Formula; Space group; System; Method; Result
GeZnSSe; P-6m2, no. 187; -; rev-vdW-DF2; "lattice constant a 3.814 angstrom; cell parameter along the c axis 16.93 angstrom; mass per unit volume 3.877 g/cm3; mean nearest-neighbour (NN) spacing 2.417 angstrom; smallest first-neighbour distance of zinc 2.228 angstrom; longest Zn–X distance (X = first-shell neighbor) 2.228 angstrom"
GaVS4; Cmcm; -; PBEsol; "lattice constant a 6.830 angstrom; cell parameter along the b axis 10.01 angstrom; cell parameter along the c axis 7.095 angstrom; mass per unit volume 3.407 g/cm3; mean nearest-neighbour (NN) spacing 2.180 angstrom; smallest first-neighbour distance of vanadium 2.074 angstrom"
Hf2ZrTiO8; P-42m, no. 111; biaxial ε_∥ = -1.5%, (001) plane; PBE; "lattice constant a 5.003 angstrom; cell parameter along the c axis 5.158 angstrom; mass per unit volume 8.027 g/cm3; mean nearest-neighbour (NN) spacing 1.990 angstrom; smallest first-neighbour distance of oxygen 1.866 angstrom; longest O–X distance (X = first-shell neighbor) 2.155 angstrom"
Pb4GeSn3; P2; +2% uniaxial strain along [001]; r2SCAN; "lattice constant a 6.575 angstrom; cell parameter along the b axis 6.615 angstrom; cell parameter along the c axis 6.817 angstrom; mass per unit volume 7.044 g/cm3; mean nearest-neighbour (NN) spacing 2.812 angstrom; smallest first-neighbour distance of lead 2.793 angstrom"